{"compound": "gaseous Mn(OH)", "system": "name: hydroxomanganese", "method": "binary-encounter-Bethe (BEB) theory on Hartree-Fock orbitals with an ωB97M-V threshold", "remark": "not checked against measurements; Hartree-Fock's electronic state may differ from DFT's", "total electron-impact ionization cross section at 50 eV [Å²]": 5.26, "total electron-impact ionization cross section at 70 eV [Å²]": 5.52, "total electron-impact ionization cross section at 100 eV [Å²]": 5.47, "total electron-impact ionization cross section at 200 eV [Å²]": 4.63, "total electron-impact ionization cross section at 500 eV [Å²]": 2.95, "total electron-impact ionization cross section at 1000 eV [Å²]": 1.86}
{"compound": "gaseous HfCpF2", "system": "name: (cyclopentadienyl)difluorohafnium", "method": "binary-encounter-Bethe (BEB) theory on Hartree-Fock orbitals with an ωB97M-V threshold", "remark": "not checked against measurements; Hartree-Fock's electronic state may differ from DFT's", "total electron-impact ionization cross section at 50 eV [Å²]": 14.3, "total electron-impact ionization cross section at 70 eV [Å²]": 15.6, "total electron-impact ionization cross section at 100 eV [Å²]": 15.6, "total electron-impact ionization cross section at 200 eV [Å²]": 12.9, "total electron-impact ionization cross section at 500 eV [Å²]": 7.85, "total electron-impact ionization cross section at 1000 eV [Å²]": 4.84}
{"compound": "gaseous Y(EtCp)3", "system": "name: tris(ethylcyclopentadienyl)yttrium", "method": "binary-encounter-Bethe (BEB) theory on Hartree-Fock orbitals with an ωB97M-V threshold", "remark": "not checked against measurements; Hartree-Fock's electronic state may differ from DFT's", "total electron-impact ionization cross section at 50 eV [Å²]": 49.1, "total electron-impact ionization cross section at 70 eV [Å²]": 51.9, "total electron-impact ionization cross section at 100 eV [Å²]": 50.4, "total electron-impact ionization cross section at 200 eV [Å²]": 39.8, "total electron-impact ionization cross section at 500 eV [Å²]": 23.3, "total electron-impact ionization cross section at 1000 eV [Å²]": 14.1}
{"compound": "gaseous Ga(allyl)Me", "system": "name: (allyl)(methyl)gallium", "method": "binary-encounter-Bethe (BEB) theory on Hartree-Fock orbitals with an ωB97M-V threshold", "remark": "not checked against measurements", "total electron-impact ionization cross section at 50 eV [Å²]": 13.4, "total electron-impact ionization cross section at 70 eV [Å²]": 13.9, "total electron-impact ionization cross section at 100 eV [Å²]": 13.4, "total electron-impact ionization cross section at 200 eV [Å²]": 10.6, "total electron-impact ionization cross section at 500 eV [Å²]": 6.34, "total electron-impact ionization cross section at 1000 eV [Å²]": 3.91}